DFT results

otherwise H-covered diamond(111), reaction F* + H* → HF(g) (recombinative desorption) at two neighbouring top atoms (C-F and C-H), 0.88 nm² cell
functional: r2SCAN+rVV10
remark: not checked against measurements; a structure isn't fully relaxed
ΔE_rxn (to separated products): 3.50 eV